Simulation summary

When oxygen substituting for nitrogen (O_N) in Ga₃NP₂ (space group P3m1) (1 in 4) is calculated with PBE (remark: doubtful: it includes the strain energy of another functional's geometry), the substitution energy is -2.50 eV. When a (11-20) film of NaBiS2 (about 8 Å thick ({110} on the underlying cubic axes), with Ti for the outermost Bi) is calculated with PBEsol, the work function is 3.53 eV.